DFT results

BaPdO2 (Cmcm, No. 63) was studied in HSE, where its heat of formation equals -1.7 eV/atom.
Li2Cr3RuO8 (R3m) was studied in r²SCAN, where its ρ equals 4.76 g/cc, its ΔE vs. competing phases equals 1 meV per atom and its E_coh per atom equals 5.16 eV/atom.
As measured, Ag2Se (P212121) has a formation enthalpy of -9 kcal/mol (298 K). Ag2Se (P4212) was studied in r2SCAN+D4, where its heat of formation equals -0.1 eV/atom.
CaGaSn (P6_3/mmc, No. 194) was studied in r²SCAN, where its heat of formation equals -0.6 eV/atom.
SrCo3(P2O7)2 (P21/c) was studied in r2SCAN+U, where its bulk modulus B_0 equals 98 GPa.
NaReO4 (I41/a) (gap: G0W0, wavelength: 589, thickness: 500) was studied in an independent-particle absorption spectrum (r2SCAN, shifted to G0W0's gap), where its Abbe no. equals 42.3.
Within r²SCAN, SrAlSn (P-6m2, No. 187) is found to have a G of 29 GPa and an elastic modulus of 70 GPa.
Within r2SCAN+rVV10, TiMnRh4Al2 (P4/mmm, No. 123) is found to have a ρ of 8.63 g/cc, an E_coh per atom of 5.89 eV/atom and an electronic DOS g(E_F) of 0.232 per eV per atom.
Within r2SCAN+rVV10, CsRbH2 (R-3m, No. 166) (gap: HSE06, wavelength: 589, thickness: 500) is found to have a calculated Kane energy at the minimum direct band gap of 1.36 eV.
HoAuSb (F-43m, No. 216) was studied in r²SCAN (remark: 4f moments left out), where its net magnetic moment μ equals 0.0 μB per atom.
LuRu2C2 (P-3m1, No. 164) was studied in r²SCAN, where its bulk modulus B_0 equals 225 GPa.
Within r²SCAN, Cs2Pt (Pnma) is found to have a volume of 40 Å^3/atom.